DFT results

- C15 YIr$_2$, +0.5% (001) biaxial strain: PBE+rVV10L electronic DOS in a window of about ±0.2 eV centered on the Fermi energy 0.610 states/eV per atom